DFT results

With DD-r²SCAN, we obtain for the C–Li complex (C_O–Li_i) in alpha-quartz SiO2 (total magnetic moment 1 μB for q = 0 and 0 μB for q = -1) a mass-weighted displacement ΔQ between the charge states (0/-1) of 2.01 amu^½ Å and a largest displacement of an atom between the charge states (0/-1) of 0.15 Å.